First-principles data

α-quartz SiO2(0001) with 9.7 geminal silanols per nm², etch step (*O)SiF3 + H(g) → *O• + SiHF3(g) (H• breaking the last Si-O back bond, from the Si side; once the site has reacted with 1 HF), 1.44 nm² cell; r2SCAN+rVV10; Si-H distance at the transition state (a bond that the reaction forms): 1.46 Å; Si-O distance at the transition state (a bond that the reaction breaks): 2.24 Å